Calculated properties

## GeZr3C3Sn (Amm2)
HISS results
density of states within about 0.2 eV of the Fermi level: 0.275 states/eV per atom

## In3CuPd4 (P4/mmm)
r2SCAN+SOC results
density of states within about 0.2 eV of the Fermi level: 0.338 states/eV per atom

## famatinite Cu3SbS4 (I-42m), +0.8% biaxial strain in the (100) plane
r²SCAN results
density of states within about 0.2 eV of the Fermi level: 0.152 states/eV per atom
energy relative to the unstrained cell: 0.629 meV/atom
mean in-plane stress, positive in tension: 0.640 GPa

## A15 PtCr3, P = 6 GPa
PBEsol results
density of states within about 0.2 eV of the Fermi level: 1.433 states/eV per atom

## Cu3Al2Ge (R-3m)
PBEsol results
density of states within about 0.2 eV of the Fermi level: 0.369 states/eV per atom
Drude plasma energy (mean over directions): 7.201 eV
Drude plasma energy (in the basal plane): 7.385 eV
Drude plasma energy (along c): 6.819 eV
resistivity times mean free path, ρλ (mean over directions): 8.267 10⁻¹⁶ Ω m²
resistivity times mean free path, ρλ (in the basal plane): 8.032 10⁻¹⁶ Ω m²

## MnNiIrPt (Pmmm), on the lattice of VNiIrPt
PBEsol+SOC results
density of states within about 0.2 eV of the Fermi level: 1.106 states/eV per atom
largest spin moment on one atom: 3.077 μB
largest orbital moment on one atom, in size: 0.125 μB

## ScMgSi2 (P4/mmm)
AM05 results
density of states within about 0.2 eV of the Fermi level: 0.494 states/eV per atom
mean Fermi velocity: 6.129 10⁵ m/s

## Mo8Ta (I4/mmm), +2.25% [001]/[100] shear strain
r2SCAN+D3(BJ)-ATM results
density of states within about 0.2 eV of the Fermi level: 0.481 states/eV per atom
energy relative to the unstrained cell: 2.552 meV/atom
shear stress: 2.345 GPa

## CuAuScMg (F-43m)
r²SCAN results
density of states within about 0.2 eV of the Fermi level: 0.527 states/eV per atom
mean Fermi velocity: 6.398 10⁵ m/s
Drude plasma energy (mean over directions): 5.886 eV
resistivity times mean free path, ρλ (mean over directions): 9.848 10⁻¹⁶ Ω m²

## CuNiP (F-43m)
WC results
density of states within about 0.2 eV of the Fermi level: 0.564 states/eV per atom
mean Fermi velocity: 6.525 10⁵ m/s
elastic constant C11: 244.3 GPa
elastic constant C12: 145.1 GPa

## Sc4AsSe3 (Cmmm)
PBEsol results
density of states within about 0.2 eV of the Fermi level: 0.472 states/eV per atom
shear modulus (Hill average): 50.41 GPa
Young's modulus (Hill average): 127.3 GPa
Poisson's ratio (Hill average): 0.262
longitudinal speed of sound in a polycrystal: 5.499 km/s
transverse speed of sound in a polycrystal: 3.122 km/s

## Cu2TiAs2 (P-3m1)
r²SCAN results
density of states within about 0.2 eV of the Fermi level: 0.232 states/eV per atom